Calculations on monoclinic Ba2ZnO2Cl2 (C2/m) with DFT-r2SCAN yield a volume per atom of 23.3 Å³/atom.